Crystal; Space group; Functional; Calculated band-gap energy [eV]
SrLaIr; Cmcm; DFT-PBEsol; 0.00
AgCuTl2S4; I-42m; r2SCAN+D3(BJ); 0.00